First-principles data

According to MACE-MPA-0 (machine-learned potential), orthorhombic Hf2BC3 (Imm2) (remark: doubtful: the cell and its end members may not have kept one structure) has a HfB2–HfC2 mixing energy (P6/mmm endmembers as reference) of -135.1 meV/atom.
According to RPA@r2SCAN, HfBC (P-6m2) (remark: doubtful: the cell and its end members may not have kept one structure) has a HfB2–HfC2 mixing energy (P6/mmm endmembers as reference) of 159.2 meV/atom.